DFT results

| crystal | system | theory | remark | result |
|---|---|---|---|---|
| clean α-Al2O3(0001) | F atom (bonded to C, and to Al of the surface) of intact adsorbed CF4, coverage 0.73 × 10¹⁴ cm⁻² | r²SCAN+rVV10 | - | bond length d(F-C) 1.40 angstrom; d(F–Al_surf) 2.05 angstrom; height above the topmost non-hydrogen atom of the adsorbate-free surface 2.2 angstrom |
| uncovered (0001) face of ruthenium | F atom (bonded to C; one of 3 alike) of intact adsorbed CF3, coverage 0.99 × 10¹⁴ cm⁻² | r²SCAN+rVV10 | - | bond length d(F-C) 1.42 angstrom; height above the topmost non-hydrogen atom of the adsorbate-free surface 2.3 angstrom |
| H/Si(111) (1 ML, one H on each top Si) | F atom (in C5H3F6O2; bonded to C; one of 6 alike) of reacted hexafluoroacetylacetone (enol) (turned into C5H3F6O2 (with H from the slab, on Si)), coverage 0.87 × 10¹⁴ cm⁻² | r²SCAN+rVV10 | other products may be lower | bond length d(F-C) 1.34 angstrom; height above the topmost non-hydrogen atom of the adsorbate-free surface 4.6 angstrom |
| Ir(111), with a quarter layer of O in fcc hollows (2×2) | F atom (in CF; bonded to C) of reacted CF2 (split into CF (on Ir and O) and F (on Ir)), coverage 0.98 per nm² | r²SCAN+rVV10 | other products may be lower | bond length d(F-C) 1.32 angstrom; height above the topmost non-hydrogen atom of the adsorbate-free surface 1.8 angstrom |